{"formula": "orthorhombic Ga2 Mg3 Ru1(001) surface", "sg": "Immm", "xc": "RPBE", "Cl adsorption energy (RPBE) [eV]": -1.42}
{"formula": "tetragonal N5 Ti8", "sg": "P-4m2", "xc": "RPBE", "remark": "−2.46 eV on another face", "Cl adsorption energy (RPBE) [eV]": -2.18}
{"formula": "rhombohedral Al3 Ni4 Ta1(01-18) surface", "sg": "R-3m", "case": "slab: large", "xc": "RPBE", "Cl adsorption energy (RPBE) [eV]": -1.77, "ΔE_ads(OH) at the RPBE level [eV]": -1.40, "DFT-RPBE adsorption energy of atomic chlorine minus that of OH [eV]": -0.38}